Al at the Σ7 (0001) twist grain boundary in hcp Ru, lowest-energy site, one solute atom per 1.33 nm² by r²SCAN => minimum Al-Ru distance from the solute 2.57 angstrom, Bader charge of the Al solute 1.95 e, Voronoi volume VV of solute Al 14.3 Å³